Computed values

- La2Ag3InGa4 (P-4m2): r2SCAN V/N 22 Å³/atom
- RbErGeBr6 (P312): r2SCAN+rVV10 distance between the nearest erbium and bromine atoms 2.76 angstrom, distance between the nearest germanium and bromine atoms 2.80 angstrom, distance between the nearest rubidium and bromine atoms 3.36 angstrom
- RbKBe2Cl6 (C2/c): r2SCAN+rVV10 electric field gradient V$_{zz}$ at Rb -1.99 ×10²¹ V/m², electric field gradient asymmetry η at the rubidium nucleus 0.76, Rb quadrupolar coupling magnitude 6.41 MHz, highest pure quadrupole resonance frequency of rubidium 3.50 MHz, electric field gradient V$_{zz}$ at K 0.90 ×10²¹ V/m², electric field gradient asymmetry η at the potassium nucleus 0.80
- MgVO(AsO4) (P212121): r2SCAN shifted to the HSE06 gap refractive index extrapolated to infinite wavelength 1.77, optical permittivity ε$_{opt}$ 3.13, n(589 nm) 1.80, static electronic birefringence 0.117, Δn at 589 nm 0.132, Abbe number 33
- Bi$_6$Ti$_3$TeO$_{18}$ (P1): r2SCAN elastic stiffness C11 197 GPa, elastic stiffness C12 28.2 GPa, elastic stiffness C13 57.1 GPa, elastic stiffness C22 176 GPa, elastic stiffness C23 45.7 GPa, elastic stiffness C33 102 GPa
- GdYAgIn (F$\bar{4}$3m): r2SCAN optical reflectivity R at 450 nm 52 %, optical reflectivity R at 550 nm 47 %, optical reflectivity R at 633 nm 47 %, optical reflectivity R at 650 nm 48 %
- MnZnAl2 (I-4m2): r2SCAN bulk modulus B$_0$ 97 GPa
- La$_8$Cu$_2$Zn (C2/m): r2SCAN mean Bader charge on lanthanum atoms 0.63 e, mean Bader charge on copper atoms -1.69 e, mean Bader charge on zinc atoms -1.63 e